r2SCAN+rVV10 run on Ag adatom on Mo(100) (remark: this method missed its lab check on barriers; the slab's magnetism may be an artefact) finished: lowest-barrier direction's hop activation energy = 0.450 eV, hopping diffusion barrier along the second easiest direction = 0.485 eV
binary-encounter-Bethe (BEB) theory on Hartree-Fock orbitals with an ωB97M-V threshold run on gaseous Zn(dmp)2, name: bis(3-dimethylaminopropyl)zinc (remark: this method missed its lab check) finished: maximum total electron-impact ionization cross section = 33.4 Å²
r2SCAN run on amorphous In-Ga-Zn-O (In:Ga:Zn = 5:1:3), O atom (bonded to 1 In, 2 Ga and 1 Zn; to 2 Ga and 1 Zn without the defect; 3.12 Å from the defect) at an O vacancy (charge +2; the missing O was bonded to 2 In and 1 Ga; nearest metals In at 1.4 Å, In at 2.5 Å, Zn at 2.9 Å, Ga at 3.0 Å and Zn at 3.3 Å) (remark: not checked against measurements; a learned potential made the glass; includes a lasting rearrangement of the glass; without the cell's charged background, about 0.2 eV higher per unit of positive charge; with the core hole its sign may differ) finished: initial-state O 1s binding energy relative to the average for oxygen in the defect-free film = 0.97 eV, O 1s binding energy shift without final-state effects, relative to the same atom in the absence of the defect = 0.26 eV
r2SCAN run on amorphous InGaZnO4, Zn atom (bonded to 4 O; 3.97 Å from the defect) at an O vacancy with one H 2.3 Å away (charge +1; as H on metal; the missing O was bonded to 1 In, 1 Ga and 2 Zn; the metals nearest to the vacant site are Ga at 2.0 Å, Zn at 2.2 Å, Zn at 2.4 Å, In at 3.0 Å and Ga at 3.1 Å) (remark: not checked against measurements; a learned potential made the glass; without the cell's charged background, about 0.2 eV higher per unit of positive charge; with the core hole its sign may differ) finished: initial-state Zn 1s binding energy relative to the average for zinc in the defect-free film = -0.23 eV, Zn 1s binding energy shift without final-state effects, relative to the same atom in the absence of the defect = 0.27 eV
rev-vdW-DF2 run on Zr_S in free-standing monolayer 2H-WS₂ (remark: a lower bound, as the guest's own compounds aren't counted; not checked against measurements) finished: formation energy E_f of the neutral defect in the W-rich limit, relative to hcp Zr = 1.54 eV, formation energy E_f of the neutral defect in the S-rich limit, relative to hcp Zr = 2.79 eV
ωB97X-D3(BJ) run on gaseous PtHBrCl2(CO)2 finished: electric dipole moment = 4.46 D
r2SCAN ΔSCF on r2SCAN+rVV10 geometries run on pristine cobalt (0001) substrate, C atom (bonded to H, 2 C and Ru; C-C 1.50 to 1.54 Å, C-Ru 2.15 Å; one of 2 alike) of intact adsorbed (benzene)(1,3-cyclohexadiene)ruthenium, coverage 1.19 per nm² (remark: its lab check passed, but had no case like this; partly dissociated, with a bond stretched by over 18%) finished: binding energy of the C 1s photoemission line (zero at the Fermi level, calibrated using one measured line) = 283.74 eV
r2SCAN run on zinc oxide, Ru_Zn, net spin 5 μB at charge +1 and 4 μB at charge 0 (remark: one charge would lose its carrier to a band; this method missed its lab check) finished: donor level (0/+) above Ev = 1.48 eV, donor ionization energy (0/+) = -0.22 eV
DD-RSH-CAM run on cubic SrTiO3 (Pm-3m), Ca on Ti's site (remark: a further charge may be stable) finished: highest stable charge q = 0.00 e, lowest thermodynamically stable charge state = -2 e
r2SCAN run on tantalum nitride (P6̄2m), cleavage along the (101̄0) plane, ε-phase structure, cut between atomic planes 1.50 Å apart, with Ta and N outermost on one side and Ta on the other (remark: not checked against measurements; r2SCAN probably overstates the clean faces' magnetism) finished: rigid W_sep (both faces together, unrelaxed) = 7.21 J/m^2, σ_max of the rigid traction–separation curve = 57.8 GPa, opening displacement at peak traction = 0.51 angstrom, unrelaxed work of separation per bond broken = 2.27 eV
r2SCAN run on rhombohedral perovskite lanthanum aluminate, Hf_Al-N_O associate, charge +2, C1 symmetry, further mode above the host's phonon bands: the 2nd highest of 3, largest on an O with 2 Al and 3 La as neighbours finished: mode frequency (harmonic) = 832 cm⁻¹
ωB97M-V//ωB97X-D3(BJ) run on gas-phase dissociation CrCp(CO)2(NO)⁺ → CrCp(CO)2⁺ + NO (remark: not checked against measurements; far from the other functionals; the double hybrid and the other functionals disagree; spin-contaminated) finished: fragmentation energy at 0 K = 1.35 eV
rev-vdW-DF2//r2SCAN+rVV10 run on Ge(100)-(2×1), with one Cl on each dimer atom, after adsorbing 12.5 O per nm², reaction O(g) → O(surface), 1.28 nm² cell (remark: r2SCAN+rVV10 missed its lab check on metals; a rebuilt layer, which a real surface needn't reach) finished: mean differential reaction energy over the range from zero to this coverage = -5.47 eV
r2SCAN+rVV10 run on a single Ge adatom on Si(111), with one Cl on each top Si atom (remark: not checked against measurements; the adatom is metastable, as it's lower once it enters or rearranges the surface) finished: E_ads (vs. isolated atom, negative = bound) = -0.959 eV
harmonic transition-state theory on optB88-vdW//rev-vdW-DF2 run on the reaction Ti(N(CH3)2)3(Cp)* → Ti(N(CH3)2)2(Cp)* + N(CH3)2* on Si-terminated C54-TiSi2(111) precovered with 4.4 I per nm², 1.82 nm² cell (remark: the same calculation in rev-vdW-DF2 missed its lab check on clean surfaces' barriers; the layer rearranges into a higher form than its reference, and a lower one may exist; may be too fast, as any rise to the separated fragments isn't counted) finished: log10(kf/s⁻¹) at 200 °C = 2.0, log10(kf/s⁻¹) at 300 °C = 3.6, log10(kf/s⁻¹) at 400 °C = 4.8, log10 of the reactive sticking coefficient at 300 °C, neglecting site blocking by the layer = -7.8
HSE06 on r2SCAN geometries run on amorphous In-Ga-Zn-O (In:Ga:Zn = 5:1:6), O atom (bonded to 1 In and 3 Zn; 3.30 Å from the defect) at an O vacancy with one H 2.4 Å away (charge -1; as H on metal; the missing O was bonded to 1 In and 2 Zn; the metals nearest to the vacant site are Zn at 1.5 Å, Zn at 1.6 Å, In at 2.4 Å, Zn at 2.8 Å and Zn at 2.9 Å) (remark: such values missed their lab check; a learned potential made the glass; it may ionize in a larger cell; metals trap two of the electrons, and in HSE06 such forms are almost never as stable as charge +1) finished: ¹⁷O NMR quadrupolar coupling parameter C_Q = 1.85 MHz
PBEsol ΔSCF on HSE06 geometries run on SiO₂/GaN system (polar GaN orientations), N atom (bonded to 3 Ga at 1.83 to 1.84 Å; 0.0 Å from the defect's centre; 1.0 Å into the GaN from the interface at the N face (000-1) of GaN) at an N dangling bond (backed by three Ga) (charge -1; 1.0 Å into the GaN from the interface at the N face (000-1) of GaN) in a stack (remark: atoms' shifts narrowly missed their lab check; one small model of the interface) finished: N 1s CLS vs. the mean BE in the defect-free GaN interior = -1.93 eV, initial-state part of ΔEB(N 1s) w.r.t. the mean EB of interior sites in GaN with the defect absent = -2.08 eV, N 1s final-state shift vs. the average peak position in the interior of the pristine GaN = 0.15 eV
r2SCAN (VASP) run on SiC (P63mc), O on Si's site at the double Shockley stacking fault (6,2) on (0001), 4H polytype, Zhdanov numbers counted towards the Si face, charge 0 finished: Bader charge of O at the site nearest the fault plane = -0.7 e, d_min(O–C) at the site closest to the fault plane = 1.609 angstrom, O off-site displacement (site nearest the fault plane) = 0.39 angstrom, QTAIM charge of O at a site remote from the fault = -0.7 e, shortest nearest-neighbour distance d(O–C) at a site remote from the fault = 1.609 angstrom, distance of the O atom from its ideal site in the bulk-like region far from the fault = 0.38 angstrom
HSE06 run on cubic yttrium oxide, Zr_Y-Hᵢ associate, charge -1, spin 1/2, on the Y site with 6 O at a mean 2.28 Å, about C1 symmetry, nucleus: O with 1 Zr at 2.18 Å and 3 Y at 2.25 to 2.30 Å, 2.18 Å from the atom with the most spin finished: oxygen-17 hyperfine interaction tensor eigenvalue closest to zero = -4.31 MHz, ¹⁷O A-tensor eigenvalue of intermediate magnitude = -4.49 MHz, ¹⁷O A-tensor eigenvalue of largest magnitude = -16.0 MHz, core-polarization contribution to the ¹⁷O isotropic hyperfine coupling constant = 2.11 MHz
HSE06 run on zinc-blende CdTe (F-43m), Ba on Cd's site, with the pure elements as reservoirs (remark: not checked against measurements) finished: formation energy (EF = Eg/2) = -1.31 eV, thermodynamically stable charge state at EF = E_VBM + Eg/2 = 0.00 e, E_form at the VBM (q = 0) = -1.31 eV
r2SCAN+rVV10 run on CH₄ on the bare GaP(110) surface, coverage 0.80 per nm², intact finished: substrate deformation energy E_def,sub = 0.00 eV, ΔE_def of the adsorbate = 0.01 eV, interaction energy of the deformed adsorbate and surface = -0.21 eV, nonlocal vdW term of the adsorption energy = -0.11 eV, zero-point energy change upon adsorption (ΔZPE) = 0.02 eV, maximum adsorbate vibrational wavenumber (harmonic approximation) = 3153 cm⁻¹
RPBE on rescaled r2SCAN geometries run on RhAl (Pm-3m), free-standing 0.43 nm thick (111) film, 5 atomic layers, both faces Al-terminated, 300 K, current along [1-21] (remark: not checked against measurements) finished: ballistic conductance divided by width (Gb/W) = 3.09 G₀/nm, ballistic conductance per unit cross-sectional area = 0.549 ×10¹⁵ S/m², ballistic G/A as a fraction of the bulk value = 1.27, conductivity relative to bulk at the same constant relaxation time = 0.818
HSE06 run on θ-alumina, F_O-Mg_Al associate, charge -1, spin 1/2, on the O site with 3 Al at a mean 1.83 Å and the Al site with 6 O at a mean 1.93 Å, about C1 symmetry, nucleus: O with 4 Al at 1.80 to 1.98 Å, 1.8 Å from the atom with the most spin (remark: this charge is never the stable one) finished: oxygen-17 hyperfine interaction tensor eigenvalue closest to zero = -73.2 MHz, ¹⁷O A-tensor eigenvalue of intermediate magnitude = -73.8 MHz, ¹⁷O A-tensor eigenvalue of largest magnitude = -89.1 MHz, core-polarization contribution to the ¹⁷O isotropic hyperfine coupling constant = 2.56 MHz
r2SCAN run on F impurity at the Σ17 (410)/[001] symmetric tilt boundary of fcc Cu, substituting for Cu, 1.26 solute atoms per nm² finished: minimum F-Cu distance = 2.05 angstrom, QTAIM (Bader) atomic charge of the F solute = -0.77 e, change in grain boundary normal expansion with respect to the clean boundary = -0.03 angstrom